non-crystalline InGaZnO4 carrying 6.9 OH per nm² of surface, F atom (bonded to Ga of the surface; accepting an H bond from O) of reacted HF (split into F (on Ga) and H (on O)), coverage = 0.86/nm2 by r2SCAN+rVV10 (remark: one small patch, and a learned potential made the glass; the surface is metastable, as it has a lower form; other products may be lower) → F–Ga(surf) bond length 1.80 Å, H···A hydrogen-bond length (accepted from O) 1.82 Å, height relative to the topmost heavy atom of the surface before adsorption 0.5 Å